Calculations on SrCaPdAu [F-43m] with r2SCAN meta-GGA yield a unscreened plasma energy of free electrons of 5.24 eV, a lowest plasmon of 7.40 eV, a plasmonic quality −ε1/ε2 at 633 nm of 0.46, a sunlight absorbed by an opaque piece of 40 %, a daylight through a 10 nm film of 34 % and a mean interband ε2 from 800 to 2500 nm of 7.7.